Simulation summary

r²SCAN gives BaSrLaBiO6 (Pc) an electrons per atom (filled shells, Bi 6s) of 1.0, a band centre from the valence band top (filled shells, Bi 6s) of -7.93 eV, an electrons per atom (filled shells, Bi 6p) of 1.1, a band centre from the valence band top (filled shells, Bi 6p) of -3.28 eV, an electrons per atom (filled shells, O 2p) of 5.1 and a band centre from the valence band top (filled shells, O 2p) of -1.23 eV.